Calculated properties

Compound, System, Theory, Remark, Result
C on Si's site near the interface of nitrided SiO2 on the polar faces of 4H-SiC, "3.9 Å into the 4H-SiC from interface 2, the C face, (000-1), of 4H-SiC against nitrided SiO2, at a site bonded to 4 C", TASK, one site in one model; a metastable level in HSE06; the same calculation in HSE06 missed its lab check, -1/-2 trap level above the valence band edge of 4H-SiC 2.65 eV
silicon vacancy close to the interface between an Al2O3 overlayer and 4H-SiC(0001), "interface 1: Al2O3 on the (0001) Si-polar face of 4H-SiC, site 5.9 Å into the 4H-SiC, 4 C neighbours", HSE06, one site in one model; one charge is only metastable; this method missed its lab check, "-3/-4 trap level above the valence band edge of 4H-SiC 3.17 eV; ε(-3/-4) relative to the conduction band minimum of 4H-SiC, measured downward -0.04 eV; (-3/-4) charge transition level above the VBM of amorphous Al2O3 4.67 eV; (-3/-4) charge transition level below the CBM of amorphous Al2O3 0.77 eV"